{"compound": "VCo7", "space_group": "No. 187", "method": "DFT-PBEsol", "remark": "doubtful", "computed band gap [eV]": 0.00}
{"compound": "Fe6In2SnPb3", "space_group": "No. 44", "method": "DFT-r2SCAN", "remark": "not the ground state", "density of states within about 0.4 eV of the Fermi level [states/eV per atom]": 0.551, "spin polarisation near the Fermi level [%]": -28.20, "largest spin moment on one atom [μB]": 2.737}
{"compound": "Pt2ZnPb2", "space_group": "No. 164", "method": "DFT-r2SCAN", "volume [Å³/atom]": 22.1}
{"compound": "ScPTe", "space_group": "No. 129", "method": "SCAN+rVV10", "density of states within about 0.2 eV of the Fermi level [states/eV per atom]": 0.416}
{"compound": "Ag4Si3", "space_group": "No. 107", "method": "BEEF-vdW", "formation energy [eV/atom]": 0.34}
{"compound": "Ta4Co5", "space_group": "No. 139", "method": "DFT (LDA)", "density of states within about 0.2 eV of the Fermi level [states/eV per atom]": 1.009}
{"compound": "CaCrCoC2", "space_group": "I-4m2", "method": "r2SCAN+rVV10", "density of states within about 0.2 eV of the Fermi level [states/eV per atom]": 0.372, "spin polarisation near the Fermi level [%]": 10.37, "largest spin moment on one atom [μB]": 1.519}
{"compound": "GaScO3", "space_group": "R3m", "method": "DFT-r2SCAN", "volume [Å³/atom]": 11.6}